Calculations on gaseous MnCp(CO)(OH2)⁺ (sextet, cation of: aqua(carbonyl)(cyclopentadienyl)manganese) with ωB97X-D3(BJ) yield a shortest central atom–ligand distance d(Mn–C) of 2.304 Å, a longest centre–ligand distance r_max(Mn–C) of 2.327 Å, a distance from central Mn to ligand O of 2.154 Å, a θ(C-Mn-Cp) of 130 degrees, an angle C-Mn-O of 98 degrees and a Cp(centroid)–Mn–O of 132 degrees.